First-principles data

According to r2SCAN+rVV10, one H2O molecule in glassy GeSe (saddle point at a single cell's diffusion bottleneck, whose center is 2.62 Å from the closest atom of the guest-free glass, closest contact d(H–Se) = 2.33 Å) (remark: a learned potential made the glass) has a 7th highest harmonic frequency from the guest-only partial Hessian of 230 cm^-1 and a 8th highest harmonic frequency from the guest-only partial Hessian of 180 cm^-1.
At the ωB97M-V/SMD//B3LYP-D4 level, the third intermediate of the wet etch of Si₃N₄ by aqueous HF, for cleavage of the Si-N bond of the cluster SiF<sub>3</sub>-N(SiH<sub>3</sub>)<sub>2</sub> (4 further explicit waters, etchant at 1 mol/L, associative path; at this point: adduct) shows a WBI(Si–N_leaving) of 0.41, an intrinsic atomic orbital partial charge on the central silicon atom of 1.97 e, an IAO charge on the leaving N of -1.09 e and a Wiberg bond index (WBI) for the new Si-O bond of 0.44.
According to r2SCAN on r2SCAN+rVV10 geometries, a surface Hf atom (bonded to 6 O, and to F of the adsorbate; 1.8 Å below the adsorbate-free surface's top heavy atom; one of 2 alike) beside reacted XeF2 (split into Xe (with no bond to the surface) and 2 × F (on Hf)) on hydroxylated (-111) surface of monoclinic HfO<sub>2</sub> (2.3 terminal OH/nm², 2.3 bridging OH/nm², 2.3 H<sub>2</sub>O/nm²) (at a coverage of 0.76/nm²) (remark: other products may be lower) has a ground-state q<sub>Bader</sub>(Hf) of 2.71 e, a Bader charge on core-ionised Hf, counting the hole's positive charge of 2.88 e and a peak-to-peak variation of the initial-state hafnium 4f7/2 shift among like atoms of 0.35 eV.
According to RPBE-D3(0) on r2SCAN+rVV10 geometries, single P atom on free-standing h-BN (monolayer), four-atom vacancy of one N and its three neighbours, 6 rim atoms → O (at the transition state for permeation) has a total m<sub>spin</sub> of 1 Bohr magnetons.
According to optB88-vdW//rev-vdW-DF2, the reaction Rh(CH<sub>2</sub>CHCH<sub>2</sub>)(CO)<sub>2</sub>(g) + 3 NH<sub>3</sub>(g) → Rh(cr) + 3 HCN(g) + 2 CO(g) + 11/2 H<sub>2</sub>(g) (remark: this method missed its lab check, putting depositions too far uphill) has a reaction energy (electronic) of 7.11 eV, a free energy change of the reaction at 200 °C, 1 bar of each gas of 1.78 eV, a free energy change of the reaction at 300 °C, 1 bar of each gas of 0.94 eV and a free energy change of the reaction at 400 °C, 1 bar of each gas of 0.09 eV.
At the r2SCAN meta-GGA level, Ag solute in ruthenium monosilicide (Pm-3m, no. 221) (chemical potentials bounded by the elemental phases or spontaneous vacancy formation, competing compounds not considered) (remark: this method missed its lab check; may not be converged with the cell's size; this route is in doubt) shows an activation energy for Ru-vacancy-mediated diffusion at equilibrium under Ru-rich conditions, referenced to the most stable site of 5.74 eV, an equilibrium E<sub>a</sub> for Si-vacancy-assisted diffusion from the ground-state site, Ru-rich of 2.70 eV, an equilibrium E<sub>a</sub> for Ru-vacancy-assisted diffusion from the ground-state site, Si-rich of 4.93 eV and an activation energy for Si-vacancy-mediated diffusion at equilibrium under Si-rich conditions, referenced to the most stable site of 2.97 eV.
At the r2SCAN ΔSCF on r2SCAN+rVV10 geometries level, a C atom (in a molecule with no bond to the surface; bonded to O and 2 C; one of 6 alike) of intact adsorbed Ir(acac)3 on hydroxylated α-Al<sub>2</sub>O<sub>3</sub>(0001) termination with 15.3 μ-OH/nm² (at a coverage of 0.73/nm²) (remark: not checked against measurements) shows a core-level C 1s binding-energy shift (relative to C bonded to O and 2 C in gaseous Ir(acac)3) of -0.46 eV, an initial-state part of the C 1s shift (relative to C bonded to O and 2 C in gaseous Ir(acac)3) of 0.07 eV and a final-state (screening) part of the C 1s shift (relative to C bonded to O and 2 C in gaseous Ir(acac)3) of -0.53 eV.
At the B3LYP-D4/C-PCM level, the aqueous cleavage of the Si-O bond of Si(OH)2-O in the ring Si(OH)2O(SiH2O)4 (a cluster model of SiO2) by HO2⁻ (keeping its O-O bond) (3 extra explicit H2O, [etchant] = 1 M, associative pathway) (remark: this method missed its lab check) shows a ΔG(lower → upper point) at T = 25 °C using the barrier-determining pair from ωB97M-V of 70.8 kJ/mol.
At the harmonic transition-state theory on optB88-vdW//rev-vdW-DF2 level, Ir(CH<sub>2</sub>CHCH<sub>2</sub>)(CO)<sub>3</sub>* → Ir(CO)<sub>3</sub>* + CH<sub>2</sub>CHCH<sub>2</sub>* on Ir(211) with 2.2 CH<sub>2</sub>CHCH<sub>2</sub>/nm² preadsorbed (slab area 1.82 × 10⁻¹⁴ cm² per cell) (remark: the same calculation in rev-vdW-DF2 missed its lab check on clean surfaces' barriers; only an estimate, as no saddle converged; may be too fast, as any rise to the separated fragments isn't counted) shows a log10 of the reactive uptake coefficient at 300 °C, excluding site blocking by the layer of 0.0.
According to r2SCAN meta-GGA, a Zn atom (bonded to 3 O and 1 H; to 4 O without the defect; 1.77 Å from the defect) at an O vacancy holding one H (charge +1; as H on metal; the missing O was bonded to 1 Ga and 3 Zn; nearest metals Ga at 1.7 Å, Zn at 2.0 Å, Zn at 2.1 Å, Zn at 2.6 Å and Zn at 3.4 Å) in non-crystalline In–Ga–Zn oxide with [In]:[Ga]:[Zn] = 1:3:6 (remark: such values missed their lab check; a learned potential made the glass; the sign means little, as η is near 1) has an electric quadrupole interaction constant C_Q(⁶⁷Zn) of -26.7 MHz and a η<sub>Q</sub> of 0.97.
At the transition-state theory on HSE06-D3(BJ)//r2SCAN+rVV10 level, the reaction PH2* → PH* + H* (decomposition of an adsorbed fragment; the group's H moves to a surface C atom that is bonded to its site) at the two atoms of one dimer (C-PH2 and bare C) on otherwise H-covered diamond(001)-2×1 (1.01 nm² cell) (remark: r2SCAN+rVV10 missed its lab check on barriers) shows a decadic logarithm of the kinetic constant for passing over the barrier, k in s⁻¹, at 700 °C of 9.7, a decadic logarithm of the kinetic constant for passing over the barrier, k in s⁻¹, at 900 °C of 10.2 and a decadic logarithm of the kinetic constant for passing over the barrier, k in s⁻¹, at 1100 °C of 10.7.
At the r2SCAN meta-GGA level, Be on Al's site next to interstitial H in zinc-blende AlAs (F-43m) (in its lowest form at each charge) (remark: not checked against measurements) shows a lowest principal value of the force dipole tensor at defect charge q = 0 (positive when it dilates the crystal) of -1.7 eV, an intermediate principal elastic dipole component, charge 0 (sign convention: positive = expansive) of -1.7 eV and a P<sub>1</sub> in the 0 charge state (elastic dipole principal values ordered P<sub>1</sub> ≥ P<sub>2</sub> ≥ P<sub>3</sub>, positive for dilatation of the crystal) of 2.2 eV.
According to HSE06 hybrid DFT, the tantalum-strontium pair (Ta<sub>Hf</sub>–Sr<sub>Hf</sub>) in ordered Hf<sub>0.5</sub>Zr<sub>0.5</sub>O<sub>2</sub> (Pc, no. 7) (polar orthorhombic phase, Hf and Zr in alternate (001) planes, charge -2, spin 1/2, about C1 symmetry, nucleus: O with 1 Ta at 2.02 Å, 2 Zr at 2.09 to 2.19 Å and 1 Sr at 2.48 Å, 2.02 Å from the atom with the most spin) has a smallest-magnitude principal value of the ¹⁷O hyperfine tensor of -1.61 MHz, an intermediate-magnitude principal value of the ¹⁷O hyperfine tensor of 4.66 MHz, a ¹⁷O principal hyperfine coupling constant (largest in magnitude) of 6.62 MHz and a core-polarisation term of the isotropic ¹⁷O HFCC of -0.16 MHz.
According to PBE0-D3(BJ)/SMD//B3LYP-D4, the reaction in which H<sub>2</sub>SO<sub>5</sub> in water oxidizes the germanium–silicon bond of the SiGe model cluster GeH(SiH<sub>3</sub>)<sub>2</sub>-SiH<sub>3</sub> (concerted oxidation pathway, 3 extra explicit waters, 1 mol L⁻¹ pre-associated etchant) (remark: this method missed its lab check) has a free energy of the pre-reaction complex with respect to the isolated reactants at 25 °C of 37.9 kJ/mol, an activation Gibbs energy ΔG‡ with respect to separated reactants, Ge–O and Si–O bonds forming, Ge–Si and O–O bonds breaking, H transfer, 25 °C of 106.8 kJ/mol and a Gibbs free energy of the product complex relative to the separated reactants at 25 °C of -392.5 kJ/mol.
At the r2SCAN meta-GGA level, a Ga atom (bonded to 4 O at 1.83 to 1.86 Å) in amorphous In-Ga oxide (In:Ga = 1:5) (defect-free, quenched sample 7) (remark: such values missed their lab check; a learned potential made the glass) shows a ⁷¹Ga QCC (C_Q) of 16.8 MHz and a η<sub>Q</sub> of 0.28.
According to HSE06 ΔSCF on r2SCAN+rVV10 geometries, a surface Zn atom (bonded to 3 O, and to N of the adsorbate; 0.1 Å above the adsorbate-free surface's top heavy atom) beside the adsorbed product of the step SiH3* → SiH2* + H* (earlier: SiH3(NiPr2) dissociates at its bond to NiPr2) on bare w-ZnO(10-10) (at a coverage of 0.75/nm²) (remark: its lab check passed, but had no case like this; the product may have lower forms) has a XPS chemical shift of Zn 2p3/2 from the substrate component of -0.16 eV.
At the HSE06-D3(BJ)//r2SCAN+rVV10 level, the ligand transfer Cl* + Htfac → tfac* + HCl (tfac = trifluoroacetylacetonate), which hands tfac to a top Mg atom (originally bonded to 5 Cl) on MgCl2(10-14) (1.56 nm² cell) (remark: not checked against measurements; includes a rearrangement after desorption) shows an energy of the desorbed gaseous product relative to its adsorbed state of -0.25 eV.
At the optB86b-vdW level, the MoSi<sub>2</sub>N<sub>4</sub>/MoSi<sub>2</sub>N<sub>4</sub> bilayer at 0° twist in AbBcBbA BcCaCcB registry (out-of-plane pressure of 4 GPa, stacking labeled bottom to top, anions in uppercase) (remark: not checked against measurements) shows a calculated E<sub>gap</sub> of 1.4 eV.
At the HSE06 (partly with r2SCAN force constants) + T-matrix level, a phosphorus substitutional on gallium in corundum-type gallium oxide (q = +2) (remark: not checked against measurements; the defect's scattering is probably a little low; a charged defect's resonance can depend on the cell's size) shows a lowest resonance frequency in phonon scattering from the phase shifts, including broad resonances of 3.3 THz.
According to ωB97M-V/SMD//B3LYP-D4, the cleavage of the Al–P bond by HF in water for the Al(OH)<sub>2</sub>(H<sub>2</sub>O)-PH<sub>2</sub> cluster model of AlP (3 additional explicit water molecules, 1 M etchant, pathway in which the metal first binds the incoming group) (remark: this method missed its lab check; the metal has fewer neighbors than in many solids, so may react far more easily than its film; the metal may hold too few waters; ωB97M-V's barriers on metals are below measured ones) has a gas-phase ΔE<sub>el</sub> part of the activation Gibbs energy at 25 °C of 53.0 kJ/mol, an implicit solvation term in ΔG‡ (25 °C) of -0.8 kJ/mol, a ΔZPE‡ at 25 °C of -11.5 kJ/mol, a thermal enthalpy term ΔH‡_therm of the Gibbs energy of activation at 25 °C of -2.3 kJ/mol and an entropic component of the activation free energy (−TΔS, 25 °C) of 7.2 kJ/mol.
At the r2SCAN+rVV10//rev-vdW-DF2 level, atomic phosphorus adsorbed as a layer on Al/Ru-terminated RuAl(110) (slab area 1.01 × 10⁻¹⁴ cm² per cell) (remark: not checked against measurements; at best metastable in rev-vdW-DF2; the slab's lower magnetic state isn't used) shows an adsorbate formation energy averaged over the layer, 16.8 nm⁻², with chemical potentials set by PH<sub>3</sub>(g) and H<sub>2</sub>(g) of -0.82 eV.
According to HSE06 on r2SCAN geometries, an O atom (bonded to 3 Ga; 3.07 Å from the defect) at an O vacancy (charge +2; the missing O was bonded to 1 In and 2 Ga; nearest metals Ga at 2.1 Å, In at 2.1 Å, Ga at 2.6 Å, Ga at 3.0 Å and In at 3.5 Å) in non-crystalline In–Ga–Zn oxide with [In]:[Ga]:[Zn] = 1:4:1 (remark: such values missed their lab check; a learned potential made the glass) has a ¹⁷O quadrupolar coupling constant C_Q of 6.89 MHz.
According to HSE06 hybrid DFT, an Al-vacancy defect near the interface of pseudomorphically strained Al<sub>0.25</sub>Ga<sub>0.75</sub>N on GaN(0001) (3.5 Å inside Al<sub>0.25</sub>Ga<sub>0.75</sub>N, measured from interface 2 with the N-polar (000-1) face of GaN, bonded to 4 N) (remark: one site in one model; this method missed its lab check) has an E(-1/-2) − E<sub>V</sub>, with E<sub>V</sub> of Al<sub>0.25</sub>Ga<sub>0.75</sub>N of 2.01 eV, a thermodynamic transition level (-1/-2), energy below the conduction band edge of Al<sub>0.25</sub>Ga<sub>0.75</sub>N of 1.71 eV, an E(-2/-3) − E<sub>V</sub>, with E<sub>V</sub> of GaN of 2.16 eV, a thermodynamic transition level (-2/-3), energy below the conduction band edge of GaN of 1.05 eV, an E(-2/-3) − E<sub>V</sub>, with E<sub>V</sub> of Al<sub>0.25</sub>Ga<sub>0.75</sub>N of 2.40 eV and a thermodynamic transition level (-2/-3), energy below the conduction band edge of Al<sub>0.25</sub>Ga<sub>0.75</sub>N of 1.31 eV.
According to r2SCAN+rVV10, dicobalt hexacarbonyl tert-butylacetylene adsorbed on bare Ta(110) (coverage 0.81 per nm², intact) (remark: partly dissociated, with a bond stretched by over 18%; at best metastable, as a reacted form is lower in r2SCAN+rVV10) has a shortest adsorbate–surface Co–Ta distance of 2.65 Å, a shortest adsorbate–surface C–Ta distance of 2.10 Å, a shortest adsorbate–surface O–Ta distance of 2.10 Å, a largest Co-C bond length change, adsorbed minus free molecule of 1.049 Å, a largest C-O bond length change, adsorbed minus free molecule of 0.261 Å and a largest adsorption-induced change in Co-Co bond length of 0.247 Å.